DFT results

Crystal; Space group; Case; Functional; Remark; Result
beta-Si3N4; -; Ga dopant on a Si site; HSE06; -; "minimum Ga–N interatomic distance in charge state 0 1.85 Å; Δr(Ga) from the lattice site, q = 0 0.10 Å"
wurtzite AlN; -; Ga dopant on an Al site; HSE06; -; "minimum Ga–N interatomic distance in charge state 0 1.93 Å; Δr(Ga) from the lattice site, q = 0 0.01 Å"
Al7BN8; Cm, monoclinic; Ga dopant on an Al site, ordered alloy, Wyckoff position 4b, coordinated by 4 N at an average distance of 1.90 Å; DD-RSH-CAM; this charge state isn't settled; "minimum Ga–N interatomic distance in charge state -2 1.90 Å; Δr(Ga) from the lattice site, q = -2 0.02 Å; minimum Ga–N interatomic distance in charge state -4 2.00 Å; Δr(Ga) from the lattice site, q = -4 0.25 Å"